Nb4Mo5 in I4/mmm, Hf substituting for Nb, 1 in 12; hybrid DFT (HSE06); energy of substitution: 0.54 eV
intermetallic IrCu<sub>8</sub>(100) in No. 139, 7.6 Å thick film; PET-OMAD-S (machine-learned potential); surface formation energy: 1.92 J m⁻²
intermetallic YFe<sub>4</sub>Ni<sub>8</sub> in No. 12, neutral antisite Fe on the Ni sublattice (FeNi) (14-fold site), 26-atom simulation cell; DFT (r2SCAN); avg. 1NN radial relaxation around the defect (+ outward, − inward): 0.005 Å; maximum host-atom displacement: 0.051 Å
ordered Ta<sub>0.5</sub>Nb<sub>0.5</sub>MoS<sub>4</sub> in No. 25, neutral native S interstitial (S<sub>i</sub>), 24-atom simulation cell; HSE12; DOS near E<sub>F</sub> (about ±0.4 eV): 0.099 states/eV per atom
intermetallic Ru<sub>4</sub>CuAl<sub>5</sub>(110) in No. 83, 9.3 Å thick film; DFT (r2SCAN); surface formation energy: 3.16 J m⁻²
titanium palladium sulfide Ti<sub>2</sub>PdS<sub>6</sub> in No. 2, nanosheet, 3-layer slab; HSE06+D3; average nearest-neighbor distance ⟨d<sub>NN</sub>⟩: 2.280 Å; distance between the outermost atomic planes: 14.82 Å; mean interlayer distance: 5.686 Å
intermetallic Pd<sub>3</sub>Al in No. 127, neutral antisite Al on the Pd sublattice (AlPd) (12-fold site), 32-atom simulation cell; DFT (r2SCAN); avg. 1NN radial relaxation around the defect (+ outward, − inward): -0.036 Å; maximum host-atom displacement: 0.172 Å
La4RhIn in C2/c; DFT (PBEsol); DOS near E<sub>F</sub> (about ±0.4 eV): 1.061 states/eV per atom
cesium thallium antimonide Cs<sub>2</sub>TlSb in No. 44, Te replacing Sb (TeSb), 1 in every 9 substituted; mBEEF (remark: doubtful: it includes the strain energy of another functional's geometry); energy of substitution: -0.97 eV
Y2Sc3InN6 in Pmmm, Mg substituting for In, 1 in 4; vdW-DF3-opt1; calculated widest band gap in the vicinity of the Fermi level: 0.429 eV; calculated highest occupied to lowest unoccupied eigenvalue gap: 0.000 eV
pentavanadium octasulfide in No. 12, Ga replacing S (Ga<sub>S</sub>) (site 2 of 3), 1 in every 16 substituted; DFT (r2SCAN); DOS near E<sub>F</sub> (about ±0.4 eV): 0.306 states/eV per atom; spin polarization around the Fermi energy: 84.92 %; net μ<sub>spin</sub> per cell: 21 μB; max. atomic spin moment m<sub>s</sub>: 2.219 μB
AlNbCN(11-20) in No. 156, 4.8 Å thick film; DFT (r2SCAN); DOS near E<sub>F</sub> (about ±0.2 eV): 0.237 states/eV per atom